First-principles data

formula & symmetry & system & theory & result \\
\hline
monoclinic V$_{2}$W$_{2}$O$_{11}$ & P2$_{1}$/c, monoclinic & temperature: 300 & Boltzmann equation in r2SCAN+U & r2SCAN+U average phonon linewidth-to-frequency ratio at 300 K 4.3 %; proportion of κ$_{lat}$ carried by intermode tunnelling at 300 K calculated with r2SCAN+U 48 % \\
delafossite CuScO$_{2}$ & R-3m, rhombohedral & temperature: 300 & Boltzmann equation in r2SCAN+U & r2SCAN+U average phonon linewidth-to-frequency ratio at 300 K 1.5 %; κ$_{C}$/(κ$_{P}$ + κ$_{C}$) at T = 300 K (r2SCAN+U phonon BTE) 0.60 % \\
triclinic Sr$_{16}$Cu$_{8}$O$_{23}$ & P-1, triclinic & - & Boltzmann equation in r2SCAN+U & r2SCAN+U average phonon linewidth-to-frequency ratio at 300 K 2.3 % \\
rhombohedral Sm$_{7}$Mo$_{7}$O$_{30}$ & R-3, rhombohedral & temperature: 300 & Boltzmann equation in r2SCAN+U & r2SCAN+U average phonon linewidth-to-frequency ratio at 300 K 3.2 %; κ$_{C}$/(κ$_{P}$ + κ$_{C}$) at T = 300 K (r2SCAN+U phonon BTE) 35.52 % \\